DFT results

Ru<sub>3</sub>Co<sub>2</sub>RhAl<sub>6</sub> (Cmmm) / AM05 / DOS within ~0.4 eV of E<sub>F</sub>: 0.574 states/eV per atom / ΔH<sub>mix</sub> relative to RuCoAl<sub>2</sub> (P4/mmm) and RuRhAl<sub>2</sub> (P4/mmm): 7.785 meV per atom
La<sub>6</sub>Al<sub>7</sub> (R-3m), (10-11) slab, 14.9 Å thick film / SOGGA / E<sub>vac</sub> − E<sub>F</sub>: 2.87 eV